First-principles data

| formula | space group | theory | result |
|---|---|---|---|
| NdNiBN | P4/nmm | r2SCAN+rVV10 | density 7.69 g/cm³; energy above competing phases -23 meV/atom; states at Fermi level 0.37 per eV per atom |
| Fe3Sn7 | Im-3m | DFT-r2SCAN | density 7.87 g/cm³; energy above competing phases 229 meV/atom; cohesive energy 3.42 eV/atom; states at Fermi level 0.62 per eV per atom |
| Ca3La2Co6 | R-3m | r2SCAN+rVV10 | density 4.79 g/cm³; energy above competing phases 73 meV/atom; cohesive energy 4.04 eV/atom; states at Fermi level 0.40 per eV per atom |
| Cs10Si4Te2Se | Cm | r2SCAN+rVV10 | density 3.89 g/cm³; cohesive energy 2.77 eV/atom |